Simulation summary

[r2SCAN] Σ41 (540)[001] symmetric tilt grain boundary in bcc W: min. W-W interatomic distance, d_min = 2.48 angstrom